When BaCuTiSe3 (Cmcm) is calculated with DFT-r2SCAN, the E_hull is 49 meV atom⁻¹, the cohesive energy per atom is 4.46 eV atom⁻¹ and the ρ is 5.77 g/cc.
When the 237Np Mössbauer effect in K3LaNp2Te6 (C2/m) is calculated with r2SCAN+rVV10, the isomeric shift of Np referred to NpAl2 is 24 mm/s.